{"formula": "Chevrel-phase SrMo6Se8", "case": "Mo-site Cr, 1 in 12", "xc": "DFT-r2SCAN", "substitution energy [eV]": 0.64}
{"formula": "titanite-type CaGe2O5", "sg": "C2/c, No. 15", "case": "Ge-site Nb (6-fold site), 1 in 8", "xc": "DFT-PBEsol", "substitution energy [eV]": -2.16}
{"formula": "Nb1 O8 Sr6", "sg": "I4/mmm, No. 139", "case": "O-site N (6-fold site), 1 in 16", "xc": "optPBE-vdW", "substitution energy [eV]": 3.37}
{"formula": "In3SbTe6", "sg": "P21/m", "case": "I substituting for Te (site 1 of 6), 1 in 24", "xc": "PET-OMAD-S+D3(BJ) (machine-learned potential)", "substitution energy [eV]": -0.58}
{"formula": "Al4 La1 Pd2 Si1", "sg": "P4/nmm, No. 129", "case": "Si-site Sn, 1 in 4", "xc": "r²SCAN+D3(BJ)-ATM", "substitution energy [eV]": 0.46}
{"formula": "Ge1 Mg3 P4 Rb2", "sg": "C222, No. 21", "case": "P-site Si, 1 in 16", "xc": "vdW-DF2", "remark": "doubtful: it includes the strain energy of another functional's geometry", "substitution energy [eV]": 2.18}
{"formula": "Co1 Cu5 Y6", "sg": "C2/m, No. 12", "case": "Cu-site Au (site 2 of 3), 1 in 10", "xc": "r²SCAN+rVV10", "substitution energy [eV]": -1.30}
{"formula": "Ag3 Au1 Sc2", "sg": "P4mm, No. 99", "case": "Ag-site Cd (next to 5 Ag and 5 Sc), 1 in 12", "xc": "DFT-PBEsol", "substitution energy [eV]": 0.06}
{"formula": "Cd1 Te3 Zn2", "sg": "Cc, No. 9", "case": "Cd-site Cu, 1 in 6", "xc": "DFT-r2SCAN", "substitution energy [eV]": 1.44}
{"formula": "InGa2AlP4", "sg": "I-4", "case": "Sn substituting for Al, 1 in 5", "xc": "DFT-PBEsol", "substitution energy [eV]": 2.06}
{"formula": "Sr3Al2Si2", "sg": "C2/m", "case": "Sn substituting for Al, 1 in 10", "xc": "MS0", "remark": "doubtful: it includes the strain energy of another functional's geometry", "substitution energy [eV]": 0.03}
{"formula": "Hf2Nb2VC5", "sg": "R3m", "case": "Ti substituting for V, 1 in 4", "xc": "PET-OMat-S (machine-learned potential)", "substitution energy [eV]": -1.05}
{"formula": "reidite (zirconium silicate)", "case": "Zr-site Cr, 1 in 8", "xc": "DFT-r2SCAN", "remark": "doubtful", "substitution energy [eV]": 7.68}
{"formula": "sodium hexachloromolybdate(III)", "sg": "P-31c, No. 163", "case": "Mo-site vanadium, 1 in 4", "xc": "DFT (LDA)", "remark": "doubtful: it includes the strain energy of another functional's geometry", "substitution energy [eV]": -1.71}
{"formula": "ZrAuGe2", "sg": "C2/m", "case": "Cd substituting for Au, 1 in 8", "xc": "DFT-HSE06", "remark": "doubtful: it includes the strain energy of another functional's geometry", "substitution energy [eV]": -0.03}
{"formula": "Fe3 Pd13", "sg": "Amm2, No. 38", "case": "Pd-site Pt (site 3 of 7), 1 in 26", "xc": "DFT-r2SCAN", "substitution energy [eV]": -0.10}
{"formula": "Sc4RuAg", "sg": "P4/mmm", "case": "Os substituting for Ru, 1 in 4", "xc": "DFT (LDA)", "remark": "doubtful: it includes the strain energy of another functional's geometry", "substitution energy [eV]": 0.28}
{"formula": "C2 N3 Nb3 Ta2", "sg": "P3m1, No. 156", "case": "C-site P (next to 6 Ta), 1 in 8", "xc": "DFT-HSE06", "substitution energy [eV]": 0.54}
{"formula": "Ge3 Ir4 Sc1 Sr2", "sg": "P-4m2, No. 115", "case": "Ge-site Sb (4-fold site), 1 in 12", "xc": "DFT-HSE06", "substitution energy [eV]": -0.79}
{"formula": "Al1 La2 O6 Sc1", "sg": "P2_1/c, No. 14", "case": "Sc-site Lu, 1 in 4", "xc": "DFT-PBEsol", "substitution energy [eV]": 0.74}
{"formula": "In1 Sr6 Zn1", "sg": "C2/m, No. 12", "case": "Sr-site Hf (12-fold site), 1 in 24", "xc": "DFT-PBEsol", "substitution energy [eV]": 2.86}
{"formula": "Mg2Co2Ge", "sg": "C2/m", "case": "As substituting for Ge, 1 in 6", "xc": "DFT-r2SCAN", "remark": "doubtful", "substitution energy [eV]": -0.53}
{"formula": "LaInOSe2", "sg": "Aem2", "case": "Y substituting for La, 1 in 8", "xc": "r²SCAN+D3(BJ)", "substitution energy [eV]": 0.23}
{"formula": "Zr2V3Cr", "sg": "R-3m", "case": "Ta substituting for Zr, 1 in 8", "xc": "vdW-DF2", "remark": "doubtful: it includes the strain energy of another functional's geometry", "substitution energy [eV]": -0.23}
{"formula": "Ag5 Al7 Y1", "sg": "C2, No. 5", "case": "Al-site Cd (next to 6 Ag, 7 Al and 1 Y), 1 in 14", "xc": "DFT-r2SCAN", "substitution energy [eV]": 0.04}
{"formula": "ordered Cd0.5Zn0.5S0.875Se0.125", "sg": "P3m1, No. 156", "case": "Zn-site Ga (site 3 of 4), 1 in 12", "xc": "DFT-HSE06", "substitution energy [eV]": 1.72}
{"formula": "I2 Rb1 Tl1", "sg": "R3m, No. 160", "case": "Tl-site Pb, 1 in 7", "xc": "DFT (LDA)", "remark": "doubtful: it includes the strain energy of another functional's geometry", "substitution energy [eV]": 1.68}
{"formula": "2H-MoTe2", "sg": "P63/mmc", "case": "Ca substituting for Mo, 1 in 8", "xc": "DFT (LDA)", "remark": "doubtful: it includes the strain energy of another functional's geometry", "substitution energy [eV]": 1.15}
{"formula": "ordered Ge1.5Si2.5C3", "sg": "P1, No. 1", "case": "C-site S (site 6 of 6), 1 in 12", "xc": "r²SCAN+SOC", "remark": "doubtful: it includes the strain energy of another functional's geometry", "substitution energy [eV]": 2.26}
{"formula": "Ag2 Se1 Te2", "sg": "P-1, No. 2", "case": "Ag-site Mn (next to 3 Ag and 5 Te), 1 in 12", "xc": "DFT-HSE06", "remark": "doubtful: it includes the strain energy of another functional's geometry", "substitution energy [eV]": -1.41}
{"formula": "Ge1 S2 Se4 Sn2", "sg": "P3m1, No. 156", "case": "Sn-site Bi (next to 3 S and 3 Se), 1 in 8", "xc": "MS1", "remark": "doubtful: it includes the strain energy of another functional's geometry", "substitution energy [eV]": 1.33}
{"formula": "tetragonal barium tungstate", "case": "W-site Hf, 1 in 4", "xc": "DFT-HSE06", "remark": "doubtful: it includes the strain energy of another functional's geometry", "substitution energy [eV]": 2.46}